At the SG4 level, a neutral missing tantalum atom (next to 4 Mo and 4 Ta) in rhombohedral Ta3Mo5 [#160] (32-atom simulation cell, Ta-rich chemical potentials) shows a formation energy of 3.62 eV.